DFT-r2SCAN run on Ca6EuO(PO4)4 (space group R-3m, #166) finished: magnetization = 0.23 T
DFT-r2SCAN run on VFeRu (space group P-3m1, #164) finished: DOS(EF) = 0.53 per eV per atom
DFT-r2SCAN run on Rb2MgFeH6 (space group P-3m1, #164) finished: ΔHf = -0.3 eV per atom
DFT-r2SCAN run on Sc2HfIr3 (space group P4/mmm, #123) finished: avg. Bader vol. (Sc) = 9.7 Å³, avg. Bader vol. (Hf) = 11.9 Å³, avg. Bader vol. (Ir) = 23.5 Å³